First-principles data

Crystal & Case & Functional & Remark & Result \\
\hline
ferroelectric orthorhombic (Pca2_1) ZrO2 with 1.56% uncompensated oxygen vacancies (per O site) & fully relaxed Zr32O63 supercell & HSE06 on r²SCAN+rVV10 geometries & not checked against measurements & theoretical VBM–CBM gap (counting any defect levels) 2.32 eV \\
polar orthorhombic (Pca21) HfO2 & (011)-oriented film, -3% biaxial strain & HSE06 on r²SCAN+rVV10 geometries & not checked against measurements & theoretical VBM–CBM gap 6.07 eV \\
polar Pca2₁ ZrO2 containing Ba on 3.12% of cation sites together with compensating O-site vacancies on 1.56% of O sites & (001) film, ε_xx = ε_yy = -1%, single SQS cell (Zr31BaO63), lowest unconstrained switching pathway found, 32 f.u. switched & HSE06 on r²SCAN+rVV10 geometries & - & theoretical VBM–CBM gap (at the transition state) 5.31 eV \\
wurtzite-structure GaN with 8.33% of its cation sites occupied by In & (0001) epitaxial film, -1% biaxial strain, alloy modeled by one Ga44In4N48 SQS & HSE06 on r²SCAN+rVV10 geometries & this method missed its lab check & theoretical VBM–CBM gap (counting any defect levels) 2.97 eV \\
wurtzite ZnO with Mg on 16.7% of the cation sites & (0001) film at +2% biaxial strain, one quasi-random Zn40Mg8O48 cell, uniform polarization reversal through the layered hexagonal structure & HSE06 on r²SCAN+rVV10 geometries & - & theoretical VBM–CBM gap (at the transition state) 3.30 eV \\
monolayer SnS in the SnS-type structure & subjected to +4% biaxial strain, after structural optimization of a polar input geometry & PBEsol with spin-orbit coupling & not checked against measurements & theoretical VBM–CBM gap 1.37 eV \\
polar Pca2₁ ZrO2 containing Sc on 6.25% of cation sites together with compensating O-site vacancies on 1.56% of O sites & in-plane cell vectors of the polar phase's (111) plane scaled by -2% biaxial strain, own orientation of lowest energy, one special quasi-random Zr30Sc2O63 cell & HSE06 on r²SCAN+rVV10 geometries & not checked against measurements & theoretical VBM–CBM gap (counting any defect levels) 4.89 eV \\
polar orthorhombic (Pca21) Hf0.5Zr0.5O2 with Ge on 6.25% of the cation sites & (111) film at -1% biaxial strain, one quasi-random Hf15Zr15Ge2O64 cell & HSE06 on r²SCAN+rVV10 geometries & not checked against measurements & theoretical VBM–CBM gap (counting any defect levels) 5.57 eV \\